First-principles data

Q: What does hybrid DFT (HSE06) give for Al5P3Se3 in Pmm2, #25?
A: The calculated minimum direct energy gap is 1.825 eV.

Task: estimate the DFT-PBEsol result for TiNbRu2 in Cmcm, #63.
Answer: formation energy -0.5 eV per atom

Task: estimate the SOGGA result for SrAgGe3 in I4mm.
Answer: DOS near EF (about ±0.2 eV) 0.270 states/eV per atom

Task: estimate the hybrid DFT (HSE06) result for Ga5PAs2Sb2 in R3m, #160.
Answer: calculated Eg 0.2 eV